First-principles data

r2SCAN+U predicts that Cs2LiMnO4 (Cmc21, #36) has an energy to give off O2 of 3.74 eV per molecule and a mass that the first step gives off as O2 of 1.6 %.
r2SCAN gives NaO2Ta (R3m, #160) a formation energy of -2.41 eV per atom.
HSEsol predicts that AuCs (Cmcm, #63) has a formation energy of -0.21 eV per atom.
r2SCAN predicts that ScHfNb2CN3 (P3m1) has a density of 8.63 g/cm³, an energy above competing phases of -3 meV/atom, a cohesive energy of 7.24 eV/atom and a states at Fermi level of 0.01 per eV per atom.